beta-CSi, vacancy-P pair (Va_Si–P_Si), 3C polytype, charge -1, spin 1, about Cs symmetry, nucleus: Si with 4 C at 1.83 to 1.91 Å, 1.83 Å from the atom with the most spin, mean of 2 alike by PBEsol on HSE06 geometries (remark: the isotropic part lacks core polarization) -> isotropic ²⁹Si hyperfine coupling a 8.55 MHz, axial ²⁹Si hyperfine coupling b (A∥ = a + 2b) -0.37 MHz
diamond cubic Si (Fd-3m), Bi on Si's site next to a vacancy of Si, charge -1, spin 1, about C3v symmetry, nucleus: Si with 4 Si at 2.36 Å, 3.91 Å from the atom with the most spin, mean of 3 alike by PBEsol on HSE06 geometries (remark: the isotropic part lacks core polarization) -> isotropic ²⁹Si hyperfine coupling a -9.01 MHz, axial ²⁹Si hyperfine coupling b (A∥ = a + 2b) -1.32 MHz